DFT results

Q: What does r²SCAN+rVV10 give for the 121Sb Mössbauer resonance in monoclinic TlSbCl₄ [P2₁/c]?
A: The isomer shift at Sb nuclei (InSb standard) is -7.04 mm/s, the electric quadrupole interaction parameter eQV_zz for antimony is 9.24 mm/s, the main component V_zz of the EFG tensor at Sb is -21.1 ×10²¹ V/m² and the EFG asymmetry (Sb) is 0.13.

Q: What does r²SCAN give for tetragonal LaMn₄Ga₈ [I4/mmm]?
A: The magnetization M is 0.00 μ_B/atom.

Task: estimate the r²SCAN+rVV10 result for orthorhombic RbAuUTe₃ [Cmcm].
Answer: magnetization M 0.00 μ_B/atom

Task: estimate the r²SCAN+rVV10 result for La3ScTe4 [Cmmm].
Answer: absorption cross section per unit volume of a small sphere in water from 400 to 700 nm 17 μm²/μm³ and absorption cross section per unit volume of a small sphere in water from 700 to 1350 nm 24 μm²/μm³

Task: estimate the r²SCAN result for orthorhombic ScMnB₄ [Pbam].
Answer: average partial charge on scandium by Bader partitioning 1.68 e, average partial charge on manganese by Bader partitioning 0.69 e and average partial charge on boron by Bader partitioning -0.59 e

Q: What does r²SCAN give for monoclinic Ta₅Fe [C2/m]?
A: The elastic constant C11 is 263 GPa, the elastic constant C12 is 162 GPa, the elastic constant C13 is 142 GPa, the elastic constant C22 is 273 GPa, the elastic constant C23 is 149 GPa and the elastic constant C33 is 297 GPa.

Q: What does r²SCAN+rVV10 shifted to the HSE06 gap give for LiSrBrCl2 [P21/m]?
A: The refractive index extrapolated to infinite wavelength is 1.68, the ε_∞ is 2.82, the n(589 nm) is 1.70, the Δn (long-wavelength limit) is 0.012, the optical anisotropy Δn (589 nm) is 0.012 and the Abbe number is 43.

Task: estimate the r²SCAN+U+rVV10 result for TiOBr [Pmmn].
Answer: O quadrupolar coupling magnitude 1.18 MHz, O NQR frequency ν_NQR (highest line) 0.342 MHz, main component V_zz of the EFG tensor at Br -9.69 ×10²¹ V/m², EFG asymmetry (Br) 0.20, Br quadrupolar coupling magnitude 72.3 MHz and Br NQR frequency ν_NQR (highest line) 36.4 MHz

Q: What does r²SCAN shifted to the HSE06 gap give for BiRuO4 [Cmcm]?
A: The calculated absorption onset energy minus bandgap is 0.22 eV, the threshold energy for direct absorption of 10 per micrometer is 2.34 eV, the direct optical absorption coefficient α at λ = 589 nm is 0.00 per μm and the theoretical maximum power conversion efficiency of a 0.5 μm thick solar cell from direct absorption is 16.5 %.

Task: estimate the r²SCAN+U result for monoclinic MgMn₂Fe₂(PO₄)₄ [Pm].
Answer: atomic volume 11.6 Å^3/atom

Task: estimate the r²SCAN+rVV10 result for monoclinic C₂H₈Co₂O₈P₂ [P2₁/c].
Answer: Co 3d electron count per atom (filled states) 7.2, barycentre of the filled part of the Co 3d band referenced to the valence band edge E_v -2.00 eV, H 1s electron count per atom (filled states) 0.5, barycentre of the filled part of the H 1s band referenced to the valence band edge E_v -6.98 eV, C 2p electron count per atom (filled states) 3.2 and barycentre of the filled part of the C 2p band referenced to the valence band edge E_v -5.74 eV

Q: What does r²SCAN+rVV10 give for monoclinic Si₂NCl₅ [P2₁/c]?
A: The electron m* at 21° relative to the a axis is 0.58 m0, the b-axis electron effective mass is 0.62 m0 and the m_e* (21° from c*) is 0.87 m0.

Task: estimate the r²SCAN result for tetragonal Ba₂SrNb₅O₁₅ [P4/mbm].
Answer: average partial charge on barium by Bader partitioning 1.66 e, average partial charge on strontium by Bader partitioning 1.64 e, average partial charge on niobium by Bader partitioning 2.84 e and average partial charge on oxygen by Bader partitioning -1.28 e

Q: What does r²SCAN+rVV10 shifted to the HSE06 gap give for rhombohedral Ba₆P₃N [R3̄]?
A: The ordinary refractive index at 589 nm is 3.06 and the refractive index along the c axis at 589 nm is 2.97.

Task: estimate the r²SCAN result for tetragonal ScHfRhZn [P4mm].
Answer: intensity reflection coefficient at 450 nm 47 %, intensity reflection coefficient at 550 nm 51 %, intensity reflection coefficient at 633 nm 54 % and intensity reflection coefficient at 650 nm 54 %

Q: What does r²SCAN give for tetragonal Cr₄Ru [I4/m]?
A: The atomic volume is 13.0 Å^3/atom.

Task: estimate the r²SCAN result for orthorhombic Hf₂RuSi₂ [Immm].
Answer: absorption cross section per unit volume of a small sphere in water from 400 to 700 nm 17 μm²/μm³ and absorption cross section per unit volume of a small sphere in water from 700 to 1350 nm 4.3 μm²/μm³

Task: estimate the HSE06 result for RbCaMnCl5 [C2/c].
Answer: magnitude of the largest Mn magnetic moment within atomic spheres 4.36 μB

Q: What does r²SCAN+rVV10 give for trigonal Mg₂Al₂Se₅ [P3̄m1]?
A: The E_above_hull is 17 meV/atom, the cohesive energy is 3.94 eV atom⁻¹ and the density is 3.97 g/cm3.

Task: estimate the HSE06 result for Li3Ti3VO8 [C2/m].
Answer: calculated direct band gap 1.30 eV

Task: estimate the r²SCAN result for orthorhombic TlCaRhF₆ [Imma].
Answer: main component V_zz of the EFG tensor at Tl -14.6 ×10²¹ V/m², EFG asymmetry (Tl) 0.20, main component V_zz of the EFG tensor at Ca -3.21 ×10²¹ V/m², EFG asymmetry (Ca) 0.33, Ca quadrupolar coupling magnitude 3.16 MHz and Ca NQR frequency ν_NQR (highest line) 0.670 MHz

Task: estimate the r²SCAN result for trigonal Ti₂Ni₄GaAl [P3̄m1].
Answer: ρλ figure of merit along the worst transport axis 15.4 ×10⁻¹⁶ Ω m²

Q: What does r²SCAN give for hexagonal BaCaGa₂Si₂ [P6₃/mmc]?
A: The DOS(E_F) is 0.47 per eV per atom.

Q: What does r²SCAN+rVV10 give for tetragonal K₂ReCl₄F₂ [I4/mmm]?
A: The electron effective mass m_n* (density of states) is 13 m0, the conduction band effective density of states N_c at room temperature is 1.1e+21 cm^-3, the energy separation to the next conduction band of the same spin is 0.53 eV, the hole effective mass is 3.5 m0, the m_dh* is 4.5 m0 and the effective density of states for holes at room temperature is 2.4e+20 cm^-3.

Task: estimate the r²SCAN+rVV10 result for trigonal WMoSe₂S₂ [P3m1].
Answer: ratio of bulk to shear moduli (K/G) 1.41, longitudinal wave speed c_L 3.87 km/s, shear-wave speed c_s 2.34 km/s, mean sound speed 2.58 km/s, Debye temperature θ_D 287 K and minimal lattice thermal conductivity (k_min) 0.66 W/(m K)

Q: What does r²SCAN give for tetragonal Zr₈Pt₃Ag [P4/mmm]?
A: The Zr 4d electron count per atom (filled states) is 3.0, the Zr 4d-band center vs. E_F (occupied states) is -1.88 eV, the Pt 5d electron count per atom (filled states) is 8.9, the Pt 5d-band center vs. E_F (occupied states) is -4.05 eV, the Ag 4d electron count per atom (filled states) is 9.7 and the Ag 4d-band center vs. E_F (occupied states) is -5.35 eV.

Q: What does r²SCAN give for Rb2TlAsF6 [R3]?
A: The formation enthalpy is -2.47 eV atom⁻¹.

Task: estimate the r²SCAN result for monoclinic KBS₃ [P2₁/c].
Answer: electron effective mass along a direction 3° from [001] 1.8 m0, electron effective mass m* along a direction tilted 3° from the reciprocal axis a* 4.2 m0 and b-axis electron effective mass 4.5 m0

Task: estimate the r²SCAN+U+rVV10 result for trigonal Rb₃Ag₂FeCl₉ [P3̄m1].
Answer: μ_0M 0.12 T and spin polarization of the density of states at the Fermi level 99 %

Task: estimate the r²SCAN result for the 193Ir Mössbauer resonance in rhombohedral Sc₄IrPd₂Sn [R3̄m].
Answer: δ(Ir) relative to metallic Ir 2.28 mm/s

Q: What does r²SCAN+U give for BaDyFe4O7 [P21]?
A: The effective density of states for holes at room temperature is 1.4e+21 cm^-3, the valence-band separation E_v1 − E_v2 within the VBM spin channel is 0.00 eV and the splitting between the highest spin-up and highest spin-down valence states is 0.08 eV.

Q: What does r²SCAN+U give for BiCrBO5 [C2/c]?
A: The Cr quadrupolar coupling magnitude is 32.6 MHz, the Cr NQR frequency ν_NQR (highest line) is 17.0 MHz, the main component V_zz of the EFG tensor at B is 0.16 ×10²¹ V/m², the EFG asymmetry (B) is 0.03, the B quadrupolar coupling magnitude is 0.160 MHz and the B NQR frequency ν_NQR (highest line) is 0.080 MHz.